First-principles data

LAK gives NbSiC₂ (space group R3m) a density of electronic states g(E) within roughly 0.4 eV on either side of the Fermi level of 0.373 states/eV per atom.